With PET-OMat-S (machine-learned potential), we obtain for Ba2Ru2AsP in Imma an atomic volume of 29 Å3/atom.
With MEAM (force field), we obtain for MnFe3Co in Cmmm an atomic volume of 12 Å3/atom.
With DFT-HSE06, we obtain for ScAsO3 in R3m an atomic volume of 15 Å3/atom.
With DFT-r2SCAN, we obtain for YAgZrS4 in Imma an atomic volume of 24 Å3/atom.
With DFT-PBEsol, we obtain for Sr2P in Fd-3m an atomic volume of 40 Å3/atom.
With SevenNet-l3i5 (machine-learned potential), we obtain for Ba3TaNbTiO9 in P3m1 an atomic volume of 14 Å3/atom.
Calculations on tetragonal Heusler MnRh2Sb with MACE-MPA-0 (machine-learned potential) yield an atomic volume of 16 Å3/atom.
Calculations on TaNbRu3 in Cmcm with DFT-PBEsol yield an atomic volume of 15 Å3/atom.